First-principles data

When HCl on amorphous Al2O3 with 7.2 OH/nm² (molecularly adsorbed at 0.90 per nm²) is calculated with r2SCAN+rVV10 (remark: not checked against measurements; one small patch, and a learned potential made the glass; the surface is metastable, as it has a lower form; at best metastable, as a reacted form is lower in r2SCAN+rVV10), the adsorption energy (negative if bound) is -0.53 eV.
When 2,2,6,6-tetramethyl-3,5-heptanedione (enol) adsorbed on α-cristobalite SiO2(101) with 4.9 single silanols per nm² (molecularly adsorbed at 0.61 per nm²) is calculated with HSE06-D3//r2SCAN+rVV10 (remark: the same calculation in r2SCAN+rVV10 missed its lab check), the adsorption energy (negative if bound) is -1.23 eV.
We ran r2SCAN+rVV10 on BF3 adsorbed on hydroxylated monoclinic HfO2(-111), with 2.3 terminal OH and 2.3 bridging OH per nm² (coverage 0.76 per nm², intact) (remark: not checked against measurements) and found that its adsorption energy (negative if bound) is -2.09 eV.
We ran ωB97M-V//r2SCAN+rVV10 on atomic N adsorbed on bare Si(100), with buckled dimers (p(2×2)) (coverage 0.85 per nm²) (remark: the same calculation in r2SCAN+rVV10 missed its lab check) and found that its adsorption energy (negative if bound) is -5.13 eV and its adsorption energy (against half a free N2 molecule) is -0.13 eV.